{"compound": "NbTi2CN2", "space_group": "P3m1", "method": "r2SCAN", "phonon-limited basal-plane resistivity at 300 K [uOhm cm]": 33.23, "c-axis electron-phonon resistivity at 300 K [uOhm cm]": 29.07, "λ_e-ph": 0.930, "electronic MFP λ_e (T = 300 K) [nm]": 2.897}
{"compound": "GaAlBa", "space_group": "P-6m2", "method": "PBEsol", "bulk elastic modulus [GPa]": 40}
{"compound": "MoWTaC2", "space_group": "R3m", "method": "PBEsol", "elastic stiffness c33 [GPa]": 486.0, "elastic stiffness c44 [GPa]": 130.2, "ħω_p (directional average) [eV]": 4.610, "free-carrier plasma energy in the ab plane [eV]": 4.771, "intraband plasma frequency ω_p (E ∥ c) [eV]": 4.269, "⟨ρλ⟩ (orientational average) [10⁻¹⁶ Ω m²]": 11.02}
{"compound": "VTaN2", "space_group": "Imm2", "method": "r2SCAN", "volume [Å³/atom]": 9.7}